Calculated properties

Compound & Symmetry & Theory & Remark & Lowest zone-center optical phonon frequency (negative if imaginary) [cm-1] \\
\hline
Sc2MnCdC & P4/mmm & PET-OMat-S (machine-learned potential) & not the ground state & 89.33 \\